Calculated properties

Compound, Space group, Case, Method, Result
Mn2NCl, P-4m2, -, DFT-PBEsol, cell volume per atom 14.2 Å^3/atom
KNaZn2F6, Fm-3m, "uniaxial [001] strain of +3%, laterally clamped", DFT-PBE, theoretical E_g (direct) 3.312 eV